Computed values

Calculations on the (110) surface of La2H5 (I41/amd) (9.7 Å film) with HISS yield a theoretical bandgap of 0.00 eV.

Calculations on Cu₂LaO₄ (No. 88) with r2SCAN meta-GGA (remark: doubtful: the cells may differ in a second way, such as a distortion that only some of them made, so their differences needn't come from the stated change) yield a density of states N(E) averaged over approximately EF ± 0.4 eV of 0.215 states/eV per atom, a spin polarization around the Fermi energy of 79.97 % and a maximum local spin moment of 0.343 μ_B.

Calculations on the (110) fergusonite NbLuO₄ surface (No. 15) (4.7 Å thick film) with r2SCAN meta-GGA yield a surface energy of 1.17 J/m².

Calculations on Cd₈SeTe₇ (No. 25) with mBJ (remark: doubtful) yield a refractive index at a wavelength of 589 nm of 2.829, a refractive index at a wavelength of 193 nm of 2.008 and an absorption index k at 193 nm of 2.132.

Calculations on a neutral Pd antisite on the Ca site (Pd(Ca)) in InPd₄Ca₂Sb₃ (No. 115) (simulation box of 30 atoms) with HSE06 hybrid DFT yield a density of states N(E) averaged over approximately EF ± 0.4 eV of 0.401 states/eV per atom.

Calculations on Sb substituting for Mg in MgZn2WN4 (I-42m) (1 in 5) with EV93 yield a total spin magnetic moment of the cell of 0.996 μ_B and a maximum local spin moment of 0.206 μ_B.

Calculations on a neutral In antisite on the Sb site (In(Sb)) (site 2 of 4) in SnIn₃Au₄Sb₄ (No. 8) (relative to the pure elements, supercell of 36 atoms) with PET-MAD-S 1.6 (machine-learned potential) yield a defect formation energy of -0.71 eV.

With DFT (PBEsol), we obtain for a neutral Al-on-Ni antisite in VNi2Al (P4/mmm) (32-atom cell) a density of states N(E) averaged over approximately EF ± 0.4 eV of 0.875 states/eV per atom.

With HISS, we obtain for BiAu₃Ca₂ (No. 191) (remark: doubtful) a density of states N(E) averaged over approximately EF ± 0.4 eV of 0.280 states/eV per atom.

Calculations on Ge on the In site (Ge(In)) (next to 1 As and 3 P) in Ga₄In₂PAs₅ (No. 156) (1 out of 8) with HSE06 hybrid DFT (remark: doubtful) yield a total spin magnetic moment of the cell of 0.000 μ_B and a maximum local spin moment of 0.000 μ_B.

With r2SCAN meta-GGA, we obtain for the neutral Be vacancy (V(Be)) in Be₄NaAs₃ (No. 123) (simulation box of 64 atoms) an avg. 1NN radial relaxation around the defect (+ outward, − inward) of -0.026 Å and a maximum atomic displacement in the host lattice of 0.176 Å.

Calculations on Sc₂GeO₂ (No. 139) with r2SCAN meta-GGA yield a R(589 nm) of 13.15 %, a refractive index at a wavelength of 589 nm of 0.990, an absorption index k at 589 nm of 0.774, a refractive index at a wavelength of 193 nm of 1.302 and an absorption index k at 193 nm of 1.252.